a collision-limit estimate on CCSD(T)//PBE0-D3(BJ) run on gas-phase reaction WOF4(NH3) → WOF4 + NH3 (remark: not checked against measurements) finished: log10 of an upper bound on the high-pressure rate constant in s⁻¹ at 200 °C = 5.1, log10 of an upper bound on the high-pressure rate constant in s⁻¹ at 300 °C = 7.2, log10 of an upper bound on the high-pressure rate constant in s⁻¹ at 400 °C = 8.6
a collision-limit estimate on PBE0-D3(BJ) run on gas-phase reaction ScCl3(py) → ScCl3 + pyridine, py: pyridine (remark: not checked against measurements) finished: log10 of an upper bound on the high-pressure rate constant in s⁻¹ at 200 °C = -0.3, log10 of an upper bound on the high-pressure rate constant in s⁻¹ at 300 °C = 2.9, log10 of an upper bound on the high-pressure rate constant in s⁻¹ at 400 °C = 5.1
a collision-limit estimate on CCSD(T)//PBE0-D3(BJ) run on the gas-phase reaction MgCp(CF3) → MgCp + CF3 (remark: not checked against measurements) finished: log10 of an upper bound on the high-pressure rate constant in s⁻¹ at 200 °C = -13.8, log10 of an upper bound on the high-pressure rate constant in s⁻¹ at 300 °C = -8.2, log10 of an upper bound on the high-pressure rate constant in s⁻¹ at 400 °C = -4.2
a collision-limit estimate on ωB97M-V//PBE0-D3(BJ) run on the gas-phase reaction Ti(OMe)3(SMe) → Ti(OMe)3 + SMe (remark: not checked against measurements) finished: log10 of an upper bound on the high-pressure rate constant in s⁻¹ at 200 °C = -10.1, log10 of an upper bound on the high-pressure rate constant in s⁻¹ at 300 °C = -5.0, log10 of an upper bound on the high-pressure rate constant in s⁻¹ at 400 °C = -1.4
a collision-limit estimate on ωB97M-V//PBE0-D3(BJ) run on gas-phase reaction YCl3(NCMe) → YCl3 + MeCN, NCMe: acetonitrile (remark: not checked against measurements) finished: log10 of an upper bound on the high-pressure rate constant in s⁻¹ at 200 °C = 2.7
a collision-limit estimate on CCSD(T)//PBE0-D3(BJ) run on gas-phase reaction NiCl2(AsH3) → NiCl2 + AsH3 (remark: not checked against measurements; the program warned about an electronic state) finished: log10 of an upper bound on the high-pressure rate constant in s⁻¹ at 200 °C = 9.2, log10 of an upper bound on the high-pressure rate constant in s⁻¹ at 300 °C = 10.3, log10 of an upper bound on the high-pressure rate constant in s⁻¹ at 400 °C = 11.1
a collision-limit estimate on CCSD(T)//PBE0-D3(BJ) run on the gas-phase reaction Re(SiH3)(CO)5 → Re(CO)5 + SiH3 (remark: not checked against measurements) finished: log10 of an upper bound on the high-pressure rate constant in s⁻¹ at 200 °C = -13.9, log10 of an upper bound on the high-pressure rate constant in s⁻¹ at 300 °C = -8.3, log10 of an upper bound on the high-pressure rate constant in s⁻¹ at 400 °C = -4.4
a collision-limit estimate on CCSD(T)//PBE0-D3(BJ) run on the gas-phase reaction Al(SiH3)3 → Al(SiH3)2 + SiH3 (remark: not checked against measurements) finished: log10 of an upper bound on the high-pressure rate constant in s⁻¹ at 200 °C = -12.7, log10 of an upper bound on the high-pressure rate constant in s⁻¹ at 300 °C = -7.3, log10 of an upper bound on the high-pressure rate constant in s⁻¹ at 400 °C = -3.5
a collision-limit estimate on CCSD(T)//PBE0-D3(BJ) run on gas-phase reaction GaMe2(Me-amd) → GaMe2 + Me-amd, Me-amd: N,N'-dimethylacetamidinato (remark: not checked against measurements; the program warned about an electronic state) finished: log10 of an upper bound on the high-pressure rate constant in s⁻¹ at 200 °C = -25.8, log10 of an upper bound on the high-pressure rate constant in s⁻¹ at 300 °C = -17.8, log10 of an upper bound on the high-pressure rate constant in s⁻¹ at 400 °C = -12.2